Calculations on one impact of a neutral 5 eV H atom on single-layer MoS2 (incident along the normal, aimed at a point 0.1 Å from the highest Mo atom, on a line that passes 1.77 Å from S at the top and 1.80 Å from S at the top, slab at 0 K, depths below the host's highest atom, negative above it) with r²SCAN molecular dynamics (remark: one trajectory, not a mean) yield a kinetic energy of the slab (at 0.3 fs) of 0.00 eV, a kinetic energy of the slab (at 2.3 fs) of 0.00 eV, a kinetic energy of the slab (at 4.4 fs) of 0.00 eV, a kinetic energy of the slab (at 6.4 fs) of 0.00 eV, a kinetic energy of the slab (at 8.6 fs) of 0.00 eV and a kinetic energy of the slab (at 10.4 fs) of 0.07 eV.

Calculations on one impact of a neutral 25 eV Cl atom on bare W(110) (incident along the normal, on a line that passes 0.87 Å from W at the top and 0.84 Å from W 2.1 Å below the top, slab at 0 K, depths below the host's highest atom, negative above it) with r²SCAN molecular dynamics (remark: one trajectory, not a mean) yield a kinetic energy of the slab (at 0.7 fs) of 0.00 eV, a kinetic energy of the slab (at 5.9 fs) of 0.00 eV, a kinetic energy of the slab (at 11 fs) of 0.01 eV, a kinetic energy of the slab (at 16.2 fs) of 0.03 eV, a kinetic energy of the slab (at 20.7 fs) of 1.54 eV and a kinetic energy of the slab (at 24.4 fs) of 5.46 eV.

Calculations on one impact of a neutral 50 eV Ar atom on adsorbate-free monoclinic HfO2(-111) (incident along the normal, aimed at a point 0.1 Å from the highest atom, which is O, on a line that passes 0.10 Å from O at the top and 1.82 Å from Hf 0.9 Å below the top, slab at 0 K, depths below the host's highest atom, negative above it) with r²SCAN molecular dynamics (remark: one trajectory, not a mean) yield a kinetic energy of the slab (at 30.8 fs) of 24.07 eV, a kinetic energy of the slab (at 61.9 fs) of 27.00 eV, a kinetic energy of the slab (at 90.6 fs) of 18.50 eV, a kinetic energy of the slab (at 115.9 fs) of 19.18 eV, a kinetic energy of the slab (at 163.7 fs) of 18.14 eV and a kinetic energy of the slab (at 189.3 fs) of 20.25 eV.

With r²SCAN molecular dynamics, we obtain for one impact of a neutral 66 eV Ar atom on graphite(0001) surface (incidence ⊥ surface, two top-layer C atoms 0.70 and 0.72 Å off the incident axis, slab T = 0 K, depth from the top host atom (+ below, − above)) (remark: one trajectory, not a mean) a kinetic energy of the slab (at 0.7 fs) of 0.00 eV, a kinetic energy of the slab (at 4.4 fs) of 0.00 eV, a kinetic energy of the slab (at 8 fs) of 0.04 eV, a kinetic energy of the slab (at 11.9 fs) of 1.05 eV, a kinetic energy of the slab (at 15.5 fs) of 7.46 eV and a kinetic energy of the slab (at 16.5 fs) of 11.45 eV.

With r²SCAN molecular dynamics, we obtain for one impact of a neutral 14.3 eV Xe atom on pristine Pt(111) (approach at 45° from perpendicular, extrapolated incoming path passing two first-layer Pt atoms at 1.09 and 1.00 Å, target temperature 0 K, depth increasing inward from the highest host atom) (remark: one trajectory, not a mean) a kinetic energy of the slab (at 87.7 fs) of 2.10 eV, a kinetic energy of the slab (at 96.1 fs) of 4.56 eV, a kinetic energy of the slab (at 137.8 fs) of 3.36 eV, a kinetic energy of the slab (at 177.6 fs) of 2.71 eV, a kinetic energy of the slab (at 236.9 fs) of 2.38 eV and a kinetic energy of the slab (at 276.5 fs) of 2.07 eV.

With r²SCAN molecular dynamics, we obtain for one impact of a neutral 25 eV Ar atom on clean Si(100)-p(2×2) (buckled dimers) + 13.5 F/nm² (incident along the normal, on a line that passes 1.99 Å from F 0.9 Å above the top and 1.23 Å from F 0.2 Å below the top, slab at 0 K, depths below the host's highest atom, negative above it) (remark: one trajectory, not a mean) a kinetic energy of the slab (at 1.2 fs) of 0.00 eV, a kinetic energy of the slab (at 7.1 fs) of 0.00 eV, a kinetic energy of the slab (at 13 fs) of 0.01 eV, a kinetic energy of the slab (at 19 fs) of 0.10 eV, a kinetic energy of the slab (at 25.4 fs) of 1.17 eV and a kinetic energy of the slab (at 28.2 fs) of 2.83 eV.

With r²SCAN molecular dynamics, we obtain for one impact of a neutral 25 eV Ar atom on initially bare Cu(111), after adding 9.1 Cl per nm² (incident along the normal, on a line that passes 0.30 Å from Cu 0.5 Å below the top and 1.30 Å from Cu 2.5 Å below the top, slab at 0 K, depths below the host's highest atom, negative above it) (remark: one trajectory, not a mean) a kinetic energy of the slab (at 165.8 fs) of 6.19 eV.